{"compound": "an N vacancy with added 2 H near the interface of Si3N4 on Si(001)", "system": "0.3 Å into the amorphous Si3N4 from interface 1", "method": "r²SCAN", "remark": "one site in one model; the carrier is trapped on other atoms nearby; the defect moves or rebonds away from this site; not checked against measurements", "binding energy (positive if bound) relative to 2 separate atoms of interstitial H 4.3 Å into the amorphous Si3N4 (Fermi level at the VBM of Si) [eV]": 2.90}